Within HSE06 on r2SCAN+rVV10 geometries, 2H-WS2 (P63/mmc) with a substitutional Ta_W density of 7.7×10²⁰ cm⁻³ (4.17% of the W sublattice) (neutral dopants periodically arranged in the layered bulk, cell fixed to the undoped r2SCAN+rVV10 one, spin-orbit interaction omitted) (remark: this method missed its lab check) is found to have an optical effective mass along c of the undoped host in the rigid-band approximation at the same hole concentration of 0.889 m₀ and a conductivity effective mass perpendicular to c for the undoped host with rigid bands at the same hole concentration of 0.682 m₀.
P6_3mc ZnO with a substitutional F_O concentration of 5.9×10²⁰ cm⁻³ (1.39% of O sites) (neutral dopants in a periodic supercell, undoped r2SCAN lattice parameters, without SOC) was studied in LAK on r2SCAN geometries (remark: the same calculation in HSE06 missed its lab check), where its m_opt,∥c (undoped host, RBA, matched electron concentration) equals 0.389 m₀ and its optical effective mass perpendicular to the c axis (undoped host, rigid bands, same electron concentration) equals 0.403 m₀.
Within LAK on r2SCAN geometries, tetragonal SnO2 (P42/mnm) doped with 8.6×10²⁰ cm⁻³ H (1.56% of the O sites) (neutral dopants in a periodic supercell, undoped r2SCAN lattice parameters, without SOC) (remark: the same calculation in HSE06 missed its lab check) is found to have a m_opt,∥c (undoped host, RBA, matched electron concentration) of 0.335 m₀ and an optical effective mass perpendicular to the c axis (undoped host, rigid bands, same electron concentration) of 0.409 m₀.
Within TASK on r2SCAN geometries, ZnO:B (P63mc, [B] = 1.2×10²¹ cm⁻³, 2.78% of Zn sites) (neutral dopants in a periodic supercell, undoped r2SCAN lattice parameters, without SOC) (remark: the same calculation in HSE06 missed its lab check) is found to have a m_opt,∥c (undoped host, RBA, matched electron concentration) of 0.447 m₀ and an optical effective mass perpendicular to the c axis (undoped host, rigid bands, same electron concentration) of 0.467 m₀.
Within TASK on r2SCAN geometries, Si3Ge (P-4m2) with Bi on 2.08% of the Si sites (7.5×10²⁰ cm⁻³) (ordered alloy, periodic array of neutral dopants, site beside 2 Si and 2 Ge, at the undoped r2SCAN lattice, site symmetry mm2, no spin-orbit coupling) (remark: the same calculation in HSE06 missed its lab check; another form is close in energy, and other methods may prefer it) is found to have a m_opt,∥c (undoped host, RBA, matched electron concentration) of 0.404 m₀ and an optical effective mass perpendicular to the c axis (undoped host, rigid bands, same electron concentration) of 0.450 m₀.
InGaZnO4:F (R3m, 2.78% substitution on the O site, [F] = 1.4×10²¹ cm⁻³) (crystal with Ga and Zn in separate layers, periodic array of neutral dopants, site beside 1 Ga and 3 Zn, at the undoped r2SCAN lattice, site symmetry m, no spin-orbit coupling) was studied in HSE06 on r2SCAN geometries (remark: this method missed its lab check; another form is close in energy, and other methods may prefer it), where its m_opt,∥c (undoped host, RBA, matched electron concentration) equals 0.534 m₀ and its optical effective mass perpendicular to the c axis (undoped host, rigid bands, same electron concentration) equals 0.424 m₀.
Si3Ge (P-4m2) at a substitutional Te doping level of 1.5×10²¹/cm³ (4.17% of Si positions) (ordered alloy, periodic array of neutral dopants, site beside 2 Si and 2 Ge, at the undoped r2SCAN lattice, site symmetry mm2, no spin-orbit coupling) was studied in r2SCAN meta-GGA (remark: the same calculation in HSE06 missed its lab check; another form is close in energy, and other methods may prefer it), where its m_opt,∥c (undoped host, RBA, matched electron concentration) equals 0.508 m₀ and its optical effective mass perpendicular to the c axis (undoped host, rigid bands, same electron concentration) equals 0.429 m₀.
Within TASK on r2SCAN geometries, F-doped SnO2 (P42/mnm, 3.12% of O sites substituted, 1.7×10²¹ cm⁻³) (neutral dopants in a periodic supercell, undoped r2SCAN lattice parameters, without SOC) (remark: the same calculation in HSE06 missed its lab check) is found to have a m_opt,∥c (undoped host, RBA, matched electron concentration) of 0.406 m₀ and an optical effective mass perpendicular to the c axis (undoped host, rigid bands, same electron concentration) of 0.490 m₀.
Within r2SCAN meta-GGA, Si3Ge:Te (P-4m2, [Te] = 7.5×10²⁰ cm⁻³, 6.25% of Ge sites) (chemically ordered alloy, periodic neutral impurities, r2SCAN lattice of the undoped host, spin-orbit coupling neglected) (remark: the same calculation in HSE06 missed its lab check) is found to have a m_opt,∥c (undoped host, RBA, matched electron concentration) of 0.491 m₀ and an optical effective mass perpendicular to the c axis (undoped host, rigid bands, same electron concentration) of 0.447 m₀.
2H-MoS2 (P63/mmc) with a substitutional Nb_Mo density of 7.7×10²⁰ cm⁻³ (4.17% of the Mo sublattice) (neutral dopants periodically arranged in the layered bulk, cell fixed to the undoped r2SCAN+rVV10 one, spin-orbit interaction omitted) was studied in HSE06 on r2SCAN+rVV10 geometries (remark: this method missed its lab check), where its optical effective mass along c of the undoped host in the rigid-band approximation at the same hole concentration equals 0.991 m₀ and its conductivity effective mass perpendicular to c for the undoped host with rigid bands at the same hole concentration equals 0.732 m₀.
Within HSE06 on r2SCAN geometries, InGaZnO4:Si (R3m, 25% substitution on the In site, [Si] = 3.1×10²¹ cm⁻³) (layered Ga/Zn ordering, periodically repeated neutral impurities, r2SCAN lattice of the pure host crystal, spin-orbit coupling not included) (remark: this method missed its lab check) is found to have a m_opt,∥c (undoped host, RBA, matched electron concentration) of 1.05 m₀ and an optical effective mass perpendicular to the c axis (undoped host, rigid bands, same electron concentration) of 0.532 m₀.
Within TASK on r2SCAN geometries, P6_3mc GaN with a substitutional Zn_Ga concentration of 6.1×10²⁰ cm⁻³ (1.39% of Ga sites) (neutral dopants in a periodic supercell, undoped r2SCAN lattice parameters, without SOC) (remark: the same calculation in HSE06 missed its lab check) is found to have an optical effective mass along c of the undoped host in the rigid-band approximation at the same hole concentration of 1.47 m₀ and a conductivity effective mass perpendicular to c for the undoped host with rigid bands at the same hole concentration of 1.41 m₀.
Within TASK on r2SCAN+rVV10 geometries, 2H-MoTe2 (P63/mmc) with a substitutional As_Te density of 5.4×10²⁰ cm⁻³ (2.08% of the Te sublattice) (neutral dopants periodically arranged in the layered bulk, cell fixed to the undoped r2SCAN+rVV10 one, spin-orbit interaction omitted) (remark: the same calculation in HSE06 missed its lab check) is found to have an optical effective mass along c of the undoped host in the rigid-band approximation at the same hole concentration of 2.01 m₀ and a conductivity effective mass perpendicular to c for the undoped host with rigid bands at the same hole concentration of 0.926 m₀.
ZnO (P63mc) with Ga on 1.39% of the Zn sites (5.9×10²⁰ cm⁻³) (periodic array of neutral dopants, at the undoped r2SCAN lattice, no spin-orbit coupling) was studied in TASK on r2SCAN geometries (remark: the same calculation in HSE06 missed its lab check), where its m_opt,∥c (undoped host, RBA, matched electron concentration) equals 0.386 m₀ and its optical effective mass perpendicular to the c axis (undoped host, rigid bands, same electron concentration) equals 0.404 m₀.
P-doped 4H-SiC (P6₃mc, 0.781% of C sites substituted, 3.8×10²⁰ cm⁻³) (neutral dopants periodically arranged on quasi-cubic sites (4 Si neighbors, symmetry 3m), undoped lattice constants from r2SCAN, SOC omitted) was studied in TASK on r2SCAN geometries (remark: the same calculation in HSE06 missed its lab check; another form is close in energy, and other methods may prefer it), where its m_opt,∥c (undoped host, RBA, matched electron concentration) equals 0.404 m₀ and its optical effective mass perpendicular to the c axis (undoped host, rigid bands, same electron concentration) equals 0.384 m₀.
Within HSE06 on r2SCAN+rVV10 geometries, 2H-WS2 (P63/mmc) with 12.5% of the W atoms replaced by Nb (2.3×10²¹ cm⁻³) (neutral dopants periodically arranged in the layered bulk, cell fixed to the undoped r2SCAN+rVV10 one, spin-orbit interaction omitted) (remark: this method missed its lab check) is found to have an optical effective mass along c of the undoped host in the rigid-band approximation at the same hole concentration of 1.11 m₀ and a conductivity effective mass perpendicular to c for the undoped host with rigid bands at the same hole concentration of 0.677 m₀.